DFT results

When Ba2AlNbO6 (#225) (uniaxial strain ε = +2.4% along [111]) is calculated with DFT-PBEsol (remark: without LO-TO splitting), the highest Γ-point phonon frequency is 744 cm-1.
We ran DFT-PBEsol on half-Heusler LiAlSn (F-43m) (remark: without LO-TO splitting) and found that its highest Γ-point phonon frequency is 282 cm-1.
We ran DFT-r2SCAN on MgLi2SnTe4 (#82) (P = 1 GPa) (remark: without LO-TO splitting) and found that its highest Γ-point phonon frequency is 341 cm-1.
When Ba2BiNbO6 (#148) is calculated with DFT-PBEsol (remark: without LO-TO splitting), the highest Γ-point phonon frequency is 740 cm-1.
When CsRbAuF6 (#8) is calculated with PET-MAD-S 1.6 (machine-learned potential) (remark: without LO-TO splitting), the highest Γ-point phonon frequency is 574 cm-1.
We ran DFT-r2SCAN on InGa3P2Sb2 (#115) (remark: without LO-TO splitting) and found that its highest Γ-point phonon frequency is 328 cm-1.
We ran SevenNet-l3i5 (machine-learned potential) on YPdGa6 (#123) (remark: without LO-TO splitting) and found that its highest Γ-point phonon frequency is 247 cm-1.
We ran DFT-HSE06 on Ga2Al2PSb2As (C2) (remark: without LO-TO splitting) and found that its highest Γ-point phonon frequency is 407 cm-1.
We ran DFT-PBEsol on Sr3SiO5 (#215) (remark: without LO-TO splitting) and found that its highest Γ-point phonon frequency is 878 cm-1.
When ScCo2Zr (#225) is calculated with PET-OMat-S (machine-learned potential) (remark: without LO-TO splitting), the highest Γ-point phonon frequency is 249 cm-1.
When Pt2Al3 (I4/mmm) (on the lattice of Ru2Al3) is calculated with DFT-PBEsol (remark: without LO-TO splitting), the highest Γ-point phonon frequency is 389 cm-1.
We ran DFT-PBEsol on SrNiZnAl2 (#107) (same cell size and shape as SrPtZnAl2) (remark: without LO-TO splitting) and found that its highest Γ-point phonon frequency is 274 cm-1.